Ba5Nb2O9(O2) in Cm was studied in r2SCANh, where its calculated energy band gap equals 4.16 eV.
Gd$_2$Ni$_2$In in Cmmm, No. 65 was studied in DFT (r2SCAN), where its calculated energy band gap equals 0.00 eV.
CaTiF6 in R-3 was studied in DD-r2SCANH, where its calculated energy band gap equals 11.08 eV.
Within r2SCAN+rVV10, HgU$_2$O$_7$ in C2/m, No. 12 is found to have a calculated energy band gap of 1.89 eV.
Within hybrid DFT (HSE06), ThAlCN in Cmcm is found to have a calculated energy band gap of 0.00 eV.
TiCoCuSn in F$\bar{4}$3m, No. 216 was studied in hybrid DFT (HSE06), where its calculated energy band gap equals 0.00 eV.
Within hybrid DFT (HSE06), NaZnP in P4/nmm, No. 129 is found to have a calculated energy band gap of 1.78 eV.
Within PBE0, Cd2P2O7 in C2/m is found to have a calculated energy band gap of 5.66 eV.
Within hybrid DFT (HSE06), AcMgI$_5$ in P2/m, No. 10 is found to have a calculated energy band gap of 2.78 eV.
Na$_3$ScBr$_6$ in P$\bar{3}$1c, No. 163 was studied in hybrid DFT (HSE06), where its calculated energy band gap equals 4.87 eV.
CuCdI$_3$ in P$\bar{3}$1m, No. 162 was studied in DD-r2SCANH with spin-orbit coupling, where its calculated energy band gap equals 2.85 eV.
Within optB86b-vdW, Dy$_2$GeI$_2$ in R$\bar{3}$m, No. 166 (remark: 4f levels left out) is found to have a calculated energy band gap of 0.08 eV.